r2SCAN+rVV10 gives the reaction C2H2(g) → C2H2* (addition to dangling bonds; one C atom bonds to each site) at two top atoms that face each other across a trough (bare Ge and bare Ge) on otherwise hydrogen-terminated Si(110) surface (surface cell area 1.25 nm²) a TS bond distance C-Ge, shorter of the two bonds formed in the reaction of 2.66 angstrom, a TS bond distance C-Ge, longer of the two bonds formed in the reaction of 4.55 angstrom and a lower bound on the imaginary frequency of the transition state of 193 cm⁻¹.